RbF₄ in P1, #1 by r2SCAN → dE_g/dP -68.7 meV/GPa, calculated V(dE_g/dV) 0.99 eV, calculated hydrostatic deformation potential of the lowest direct gap (dE/d ln V) 0.94 eV, bulk modulus of elasticity 14.4 GPa